Simulation summary

CoNiCu₆ (R3m, #160), (11-20) face, 6.2 Å film by DFT-PBEsol → surface energy per unit area 2.12 J/m²
Ba₂IrO₄ (I4/mmm, #139), neutral oxygen vacancy (VO) (next to 1 Ir), 35-atom cell by mBEEF → electronic density of states near the Fermi level (within about 0.4 eV) 0.391 states/eV per atom
Ti₃WIr₂ (P4/mmm, #123), (110) face, 8.8 Å film by DFT-HSE06 → work function Φ 4.50 eV
CuHg₂GaSe₄ (I-42m, #121), antimony atom occupying a mercury lattice site (SbHg), 1 in 8 by DFT-r2SCAN → substitution energy E_sub 1.76 eV
Ca₂Pt₄CuGe₃ (P-4m2, #115), neutral platinum vacancy (VPt) (site 3 of 3), 30-atom cell by DFT-PBEsol → electronic density of states near the Fermi level (within about 0.4 eV) 0.476 states/eV per atom
Ti5MnIr6 (P2/m), (001) surface, 19.8 Å film by DFT-HSE06 (remark: not the ground state) → total magnetic moment per atom 0.34 μB per atom
La₂AsSe (P4/mmm, #123), (110) face, 6.1 Å film by DFT-HSE06 → work function Φ 2.66 eV
MgCdTe₂ (Pmm2, #25), bismuth atom occupying a tellurium lattice site (BiTe) (site 6 of 6), 8.33% Bi by DFT-r2SCAN → unit-cell parameter a 4.601 Å, b-axis length 4.540 Å, cell parameter along the c axis 19.92 Å, average bond length at the dopant site (4 nearest neighbors) 2.871 Å, volume change per atom 0.593 %
In₇GaSe₅S₃ (Pm, #6), nanosheet, 1 layer by r²SCAN+rVV10 → average electron effective mass 0.22 m0
Zr2I2BrCl (P1) by HSE06+D3(BJ) → computed band gap 0.79 eV
SnTeS₄ (C2/m, #12), nanosheet, 5 layers by HSE12 (remark: doubtful: the cell may not be fully relaxed) → computed band gap 1.44 eV
ZnO2 (Pa-3) by WC → V/N 9.6 Å3/atom
Au₅Sn₄ (I4/m, #87), (001) face, 4.1 Å film by DFT-r2SCAN (remark: doubtful: it includes the strain energy of another functional's geometry) → surface energy per unit area 0.61 J/m²
Pt₂Sn₂MoWS₁₂ (C2, #5) by rev-vdW-DF2 → ΔH_f -0.49 eV per atom
Ti2MoAl (P4/mmm), (110) surface, 11.4 Å film by HSEsol+SOC → electronic density of states near the Fermi level (within about 0.2 eV) 0.658 states/eV per atom
Hf6In2N (P-3m1), (0001) surface, 10.2 Å film by DFT-r2SCAN → work function Φ 4.32 eV